{"compound": "VNb2TaO8", "space_group": "P2/m", "system": "+2% uniaxial strain along [100], other dimensions held", "method": "BLYP", "calculated electronic band gap [eV]": 0.00}